Simulation summary

crystal, symmetry, system, functional, remark, m_h* (harmonic average over directions) [mₑ]
GaAlP2Te4Se4, P1, +0.5% uniaxial deformation along [100], r2SCAN, doubtful, 0.552